Crystal	Symmetry	Method	Bulk modulus K [GPa]
CsCr2P2	I4/mmm, tetragonal	PET-OMat-S (machine-learned potential)	28
Li2CuBr3	P-3m1, trigonal	PBE+D3(BJ)	39
Be2PI	P3m1	DFT (LDA)	48
WS3	P6/mmm, hexagonal	PET-OMAD-S (machine-learned potential)	76